DFT results

Formula & Symmetry & System & Functional & Remark & Result & measured \\
\hline
HfSe2 & - & sheet, -1% biaxial strain in its plane & r2SCAN+SOC & - & E_vac − E_VBM 6.6 eV & - \\
YAlO3 & R32 & - & B3LYP & - & theoretical minimum vertical band gap 6.329 eV & - \\
ordered Hf0.5Zr0.5O2 & Pmmn, #59 & uniaxially strained by -1.6% along [100] & DFT (PBEsol) & - & lattice parameter along the a axis 3.512 Å; unit cell dimension b 3.604 Å; c-axis lattice parameter 10.32 Å; ρ_calc 8.482 g/cc; average nearest-neighbor distance 2.060 Å; smallest first-neighbour distance of zirconium 2.058 Å & - \\
AlSb & P4/mmm, #123 & - & DFT (r2SCAN) & doubtful & electronic DOS in a window of about ±0.2 eV centered on the Fermi energy 0.443 states/eV per atom; mean magnitude of the group velocity on the Fermi surface 9.888 10⁵ m/s & - \\
zinc-blende AlAs & F-43m, #216 & (001) in-plane biaxial strain of +1% & DFT (PBE) & - & ρ_calc 3.557 g/cc; average nearest-neighbor distance 2.491 Å; smallest first-neighbour distance of arsenic 2.491 Å; longest As–X distance (X = first-shell neighbor) 2.491 Å; (001) out-of-plane strain -0.954 % & unstrained AlAs (cubic, F-43m): density 3.76 g/cm³ (300 K) \\
ScGaLa2O6 & P4/mmm, #123 & - & DFT (LDA) & - & average electron effective mass 0.58 m0 & - \\
SnV3Nb3Ge & Pmm2, #25 & - & PW91 & - & electronic DOS in a window of about ±0.2 eV centered on the Fermi energy 1.358 states/eV per atom & - \\
Al2PN & P-4m2, #115 & - & DFT (PBEsol) & - & DOS at the Fermi level 0.110 states/eV per atom & - \\
K4SnS4 & P-43m & - & PET-MAD-S 1.6 (machine-learned potential) & without LO-TO splitting & highest optical phonon frequency at Γ 328 cm⁻¹ & - \\
Ag7Nb & Im-3m, #229 & - & PET-MAD-S 1.6 (machine-learned potential) & - & E_form 0.3 eV/atom & - \\
Sr2NbZrO6 & P4/mmm & - & DFT (PBE) & - & ρ_calc 5.409 g/cc; average nearest-neighbor distance 2.215 Å; lattice parameter along the a axis 4.117 Å; c-axis lattice parameter 8.249 Å; mean bond length between the Sr site and its 12 nearest neighbours 2.913 Å & - \\
Cd4Pb2SeS5 & P3m1 & - & MACE-MPA-0+D3(BJ) (machine-learned potential) & - & E_form -0.5 eV/atom & - \\